Simulation summary

1. 2H-WSe$_2$, hydrogen–oxygen complex (H$_{\mathrm{i}}$–O$_{\mathrm{Se}}$), 2H polytype, at the measured lattice, charge +1, atom: Se with 3 W at 2.52 Å and 1 O at 2.86 Å, 2.9 Å from the defect: HSE06 ΔSCF on r2SCAN geometries (remark: such values missed their lab check, which had only other elements) Se 3d BE shift vs. pristine crystal 0.45 eV
2. diamond cubic Si (space group Fd-3m), S on Si's site next to Se on Si's site, charge 0, atom: Se with 3 Si at 2.41 to 2.42 Å, part of the defect: HSE06 ΔSCF on r2SCAN geometries (remark: such values missed their lab check, which had only other elements; one k-point can split like atoms by about 0.3 eV; less sure, as charge may have moved towards the hole) Se 3d XPS chemical shift vs. Se on the Si site (q = 0) -0.51 eV
3. single-layer WSe$_2$ with an amorphous HfO$_2$ overlayer, Se atom (bonded to 3 W at 2.51 to 2.52 Å; 1.6 Å into the monolayer WSe2 from the interface) in a stack: PBEsol ΔSCF on HSE06+D3(BJ) geometries (remark: atoms' shifts narrowly missed their lab check; one small model of the interface) core-level Se 3d binding-energy shift (relative to the mean line inside the monolayer WSe2) 0.01 eV, initial-state part of the Se 3d shift (relative to the mean line inside the monolayer WSe2) 0.01 eV, final-state (screening) part of the Se 3d shift (relative to the mean line inside the monolayer WSe2) 0.00 eV
4. single-layer WSe$_2$ with an amorphous Al$_2$O$_3$ overlayer, Se atom (bonded to 3 W at 2.52 Å; 1.6 Å into the monolayer WSe2 from the interface) in a stack: PBEsol ΔSCF on HSE06+D3(BJ) geometries (remark: atoms' shifts narrowly missed their lab check; one small model of the interface) core-level Se 3d binding-energy shift (relative to the mean line inside the monolayer WSe2) 0.01 eV, initial-state part of the Se 3d shift (relative to the mean line inside the monolayer WSe2) 0.01 eV, final-state (screening) part of the Se 3d shift (relative to the mean line inside the monolayer WSe2) 0.00 eV